Calculated properties

1. (101) surface of α-cristobalite SiO₂ with 4.9 Q³ silanols per nm², reaction O-Ge(OEt)3* + Te(SiMe3)2 → O-Ge(OEt)2(Te(SiMe3))* + SiMe3(OEt) (ligand swap with a co-reactant; following O-H* + Ge(OEt)4 → O-Ge(OEt)3* + EtOH; the grafted Ge is bonded to one O of the surface), computational cell spanning 1.63 nm^2: HSE06-D3(BJ)//r2SCAN+rVV10 lowest unoccupied orbital energy of the slab on the vacuum scale after the step, once any gaseous product has left -1.31 eV